At the r²SCAN level, VCoSi (Pnma) (+1% biaxial strain in the (010) plane) shows a longest distance from Si to its first shell of neighbours of 2.533 Å and a strain normal to the (010) plane of -1.058 %.
According to r²SCAN, the zirconium titanium platinum silicide Zr2TiPt4Si4 (Immm) (+1.2% [010] uniaxial strain) has a longest distance from Si to its first shell of neighbours of 2.982 Å and a mean transverse strain of -0.333 %.
According to r²SCAN, the palladium platinum silicide Pd2Pt6Si (Immm) (-1.5% [010] uniaxial strain) has a longest distance from Si to its first shell of neighbours of 2.732 Å and a mean transverse strain of 0.563 %.
At the r²SCAN level, BaSiO3 (P212121) shows a longest distance from Si to its first shell of neighbours of 1.667 Å.